Calculated properties

Task: estimate the r2SCAN+rVV10 result for a full inhibitor layer of trimethylamine (bound by NMe3 → NMe3*) on amorphous Al2O3 with 7.2 OH per nm² (1.11 nm² cell, 0.9 molecules per nm²) (remark: another form might fill its gaps; one patch of a glass that a learned potential made; the slab has a lower form; this layer may not form).
Answer: mean N-Al bond length to the surface 2.10 Å, mean net Bader charge of the largest adsorbed fragment per molecule 0.02 e and inhibitor-induced change in the dipole moment of the cell, relative to the uninhibited surface, positive if its positive end points away from the surface 0.36 e Å